First-principles data

We ran r2SCAN+rVV10 on SrLa$_5$Bi$_6$ (C2/m) (remark: metallic, and in good metals electrons carry most of the heat) and found that its B/G is 2.11, its longitudinal acoustic velocity is 3.22 km s⁻¹, its transverse speed of sound is 1.73 km s⁻¹, its v$_m$ is 1.94 km s⁻¹, its T$_{Debye}$ is 173 K and its lower limit of lattice thermal conductivity is 0.34 W/m-K. We ran r2SCAN meta-GGA on Sr$_4$Ag$_3$Zn (Pmm2) (remark: metallic, and in good metals electrons carry most of the heat) and found that its B/G is 2.18, its longitudinal acoustic velocity is 3.10 km s⁻¹, its transverse speed of sound is 1.65 km s⁻¹, its v$_m$ is 1.85 km s⁻¹, its T$_{Debye}$ is 174 K and its lower limit of lattice thermal conductivity is 0.36 W/m-K.